{"compound": "monoclinic FeMn6Pt2", "space_group": "C2/m", "method": "GGA-PBEsol", "remark": "not the ground state; doubtful", "density of electronic states g(E) within roughly 0.2 eV on either side of the Fermi level [states/eV per atom]": 1.070, "spin polarization near the Fermi level [%]": 1.85, "largest atomic spin magnetic moment [μB]": 1.816}
{"compound": "NbMo2S3Se3", "space_group": "P3m1", "system": "+1% uniaxial strain along [1-100], other dimensions held", "method": "r2SCAN+rVV10", "density of electronic states g(E) within roughly 0.2 eV on either side of the Fermi level [states/eV per atom]": 0.306}
{"compound": "rhombohedral AgAu2In2Pt", "space_group": "R3m", "method": "MS-B86bl", "density of electronic states g(E) within roughly 0.2 eV on either side of the Fermi level [states/eV per atom]": 0.387}
{"compound": "L12 Co3Ti", "space_group": "Pm-3m", "system": "-3% biaxial strain in the (110) plane", "method": "MVS", "remark": "doubtful", "density of electronic states g(E) within roughly 0.2 eV on either side of the Fermi level [states/eV per atom]": 0.898, "average electron speed at the Fermi level [10⁵ m/s]": 2.713, "spin polarization near the Fermi level [%]": -90.55, "largest atomic spin magnetic moment [μB]": 1.243}